At the r²SCAN level, AlSiCN [Pmn21, #31] (temperature: 300) shows a lattice thermal conductivity in its best direction at 300 K by the Boltzmann equation in r2SCAN of 294.21 W/(m K), a mean lattice thermal conductivity with one isotope of each element at 300 K by the Boltzmann equation in r2SCAN of 262.13 W/(m K), a share of the heat-carrying phonons' scattering that is by four-phonon collisions at 300 K by the Boltzmann equation in r2SCAN of 1.5 %, a free path beyond which half of the heat is carried at 300 K by the Boltzmann equation in r2SCAN of 442.4 nm, a lattice thermal conductivity along a at 300 K by the Boltzmann equation in r2SCAN of 294.21 W/(m K) and a lattice thermal conductivity along b at 300 K by the Boltzmann equation in r2SCAN of 237.64 W/(m K). At the rev-vdW-DF2 level, Th2SI2 [R-3m, #166] shows an energy of formation of -1.45 eV per atom. At the HSE06 level, MgIn2GeN4 [I-42m, #121] shows a calculated least direct gap of 1.97 eV. At the AMSET without the carriers' screening of phonons (r2SCAN's bands fitted to HSE06's, with spin-orbit coupling) level, orthorhombic zinc silicon nitride [Pna21, #33] shows a share of polar phonons in the pure crystal's scattering of electrons at 900 K of 95 %, a ratio of the best axis's peak power factor with electrons at 900 K by AMSET to the worst axis's at that doping of 1.2, a peak power factor with electrons at 900 K by AMSET along the best axis of 4.1 μW/(cm K²), a conductivity with 10¹⁹ electrons per cm³ at 900 K by AMSET of 33 S/cm and a mobility with 10¹⁹ electrons per cm³ at 900 K by AMSET of 21 cm²/(V s). At the HSE06, on the structure from r2SCAN+rVV10 level, alpha-sodium antimony disulfide shows an electronic permittivity in HSE06 of 6.96. According to r²SCAN, SrPd3P2 [C2/m] has a volume of 17.4 Å³ per atom. According to r²SCAN, Ba5In2Sb6 [Pbam, #55] has a bulk modulus of 32 GPa. According to r²SCAN, BiInTa2O8 [P-1, #2] has an energy of formation of -2.50 eV per atom. According to r2SCAN, from the optical spectrum, Sc3Ni4Ge4 [Immm, #71] has a plasma energy of the free electrons of 2.69 eV. At the r2SCAN+rVV10 level, CsSmCdSe3 [Cmcm, #63] shows a lattice thermal conductivity in its best direction at 300 K by the Boltzmann equation in r2SCAN of 1.88 W/(m K). At the linear response in r2SCAN level, Ca2ZrN2 [P-3m1, #164] shows an electron-phonon coupling λ of 0.25. At the r²SCAN level, the Sr2Au5Zn5 (131) surface [Cmmm, #65] shows a surface energy of 0.87 J/m². At the r²SCAN level, YPtSn [Pnma, #62] shows a density of 10.21 g/cm³, an energy above competing phases of 12 meV/atom, a cohesive energy of 5.52 eV/atom and a states at Fermi level of 0.42 per eV per atom. According to r2SCAN with independent particles and HSE06's gap, at long wavelengths, K2CuNbSe4 [Fddd, #70] (gap: HSE06, wavelength: 589, thickness: 500) has a long-wave refractive index by independent particles of 2.33 and a long-wave birefringence by independent particles of 0.211. At the r2SCAN+rVV10 level, orthorhombic GeS2 [Fdd2] shows an electrons' distance to the next band at their edge of 0.31 eV, a holes' least distance to the next band, among the states near their edge of 0.00 eV, a hole mass in the lightest direction of 6.61 mₑ, a hole mass in the heaviest direction of 10.12 mₑ, a distance from the holes' edge to the other spin's of 0.00 eV and a holes' distance to the next band at their edge of 0.18 eV. At the r²SCAN level, ordered NiGe0.75Si0.25 [P21/m, #11] shows a bulk modulus of 156 GPa. According to r2SCANh, Ca3Ga3SbSi2O14 [P321, #150] has a calculated band gap of 5.40 eV. According to AMSET without the carriers' screening of phonons (r2SCAN's bands fitted to HSE06's, with spin-orbit coupling), corundum-type In2O3 [R-3c] has a share of polar phonons in the pure crystal's scattering of holes at 600 K of 97 %, a ratio of the best axis's peak power factor with holes at 600 K by AMSET to the worst axis's at that doping of 1.6, a peak power factor with holes at 600 K by AMSET along the best axis of 10.8 μW/(cm K²), a conductivity with 10¹⁹ holes per cm³ at 600 K by AMSET of 1 S/cm and a mobility with 10¹⁹ holes per cm³ at 600 K by AMSET of 1 cm²/(V s). At the anisotropic Eliashberg theory in r2SCAN level, Ti8N2H [C2/m, #12] shows a superconducting temperature by anisotropic Eliashberg theory in r2SCAN of 1.5 K. According to isotropic Eliashberg theory in r2SCAN, BaYZn2Ge2 [P-3m1, #164] (spin-orbit: if heavy) has a superconducting temperature by isotropic Eliashberg theory in r2SCAN, with any correction for spin-orbit coupling of 2.0 K. According to Ziman's formula (on r2SCAN's electron-phonon coupling, with PBEsol's spin-orbit correction), hafnium [P6/mmm, #191] has a rise of the phonon-limited resistivity with temperature at 300 K in r2SCAN, with any correction for spin-orbit coupling of 0.347 % per K. According to r2SCAN+U, CaCo2F6 [P-31m, #162] has a bulk modulus of 83 GPa. At the r²SCAN level, Y4AsS2 [Cmcm] shows a shear modulus of 38 GPa and a Young's modulus of 100 GPa. According to r2SCAN+rVV10, K4GeSe4 [P-43n] has a density of 3.15 g/cm³, an energy above competing phases of -35 meV/atom and a cohesive energy of 3.25 eV/atom. In experiments on K4GeSe4 (cubic), the density is 3.155 g/cm³ (203 K, X-ray density). According to r2SCAN+rVV10, ordered Hg0.25Zn0.75Se [P-43m, #215] has a density of 6.18 g/cm³, an energy above competing phases of 20 meV/atom and a cohesive energy of 2.74 eV/atom. At the r2SCAN+rVV10 level, HgIn4Te3 [C2/m] shows a density of 6.36 g/cm³, an energy above competing phases of 101 meV/atom, a cohesive energy of 2.59 eV/atom and a states at Fermi level of 0.06 per eV per atom. At the r2SCAN+rVV10, from the optical spectrum level, In4SbTe3 [Pm-3m] shows a plasma energy of the free electrons of 6.16 eV. According to r2SCAN+DMFT at 600 K, paramagnetic, with an assumed rate for phonons, RuAs2O6 [P42/mnm] (remark: with mostly assumed scattering) has a resistivity at 600 K by DMFT of 92 μΩ cm. According to r²SCAN, Ba2U2O7 [Imma, #74] has a shear modulus of 53 GPa and a Young's modulus of 138 GPa. According to r2SCAN with the gap of HSE06, with independent particles, wurtzite gallium antimonide [P63mc, #186] has a highest principal long-wave refractive index of 3.64 and an energy of the single oscillator that stands for its dispersion of 3.0 eV. At the r²SCAN level, the A15 Mo3Ge (310) surface shows a surface energy of 2.66 J/m². According to r²SCAN, strontium lutetium oxide [Pnma, #62] has an energy of formation of -3.63 eV per atom.